crystal  symmetry  system  functional  remark  substitution energy [eV]
trigonal K$_{2}$NaRhH$_{6}$  P$\bar{3}$m1, No. 164  Ca substituting for K, 1 in 12  MACE-MPA-0 (machine-learned potential)  -  -0.97
rhombohedral Mo$_{2}$CrMn$_{3}$  R$\bar{3}$m, No. 166  vanadium substituting for Cr, 1 in 4  MACE-MPA-0 (machine-learned potential)  -  -0.47
ZnTe  F-43m  Re substituting for Zn, 1 in 16  HSE06 hybrid DFT  doubtful: it includes the strain energy of another functional's geometry  4.83
AgHg2GaS4  I-42m  Cu substituting for Ag, 1 in 4  DFT-LDA  doubtful: it includes the strain energy of another functional's geometry  -0.26
Ti2NbAl9  C2/m  Sn substituting for Al (site 2 of 5), 1 in 27  rev-vdW-DF2  doubtful: it includes the strain energy of another functional's geometry  0.76
In4Ga4As3Sb5  Pmm2  Sn substituting for Sb (site 2 of 5), 1 in 10  DFT (PBEsol)  -  0.43
BiTeO3I  P21/c  Pb substituting for Bi, 1 in 4  r2SCAN+rVV10  doubtful: it includes the strain energy of another functional's geometry  1.01
cubic MnFeAs  F$\bar{4}$3m, No. 216  Mg substituting for Mn, 1 in 8  DFT (PBEsol)  doubtful  -0.11
Zr3MoRu2Si3  Cm  Nb substituting for Zr (site 1 of 2), 1 in 9  r2SCAN meta-GGA  -  0.69
rhombohedral In$_{3}$Sn$_{3}$Se$_{8}$  R$\bar{3}$m, No. 166  Te substituting for Se (next to 1 In and 3 Sn), 1 in 16  HSE06 hybrid DFT  -  0.44
tetragonal Sr$_{3}$GeO$_{5}$  I4/mcm, No. 140  Sn substituting for Ge, 1 in 4  r2SCAN meta-GGA  -  2.29
hexagonal Zr$_{5}$NiSb$_{3}$  P6$_{3}$/mcm, No. 193  Au substituting for Ni, 1 in 4  PET-OMat-S (machine-learned potential)  -  -0.09